DFT results

| formula | symmetry | measured | method | calculated widest gap near the Fermi level [eV] | calculated gap between filled and empty levels [eV] |
|---|---|---|---|---|---|
| rhombohedral In1 N7 Sc6 | R-3, No. 148 | - | M06-SX | 1.976 | 1.976 |
| trigonal GST-147 | - | GeSb4Te7 (amorphous): optical gap 0.5 eV (film, optical transmission) | r2SCAN50 | 1.793 | 1.793 |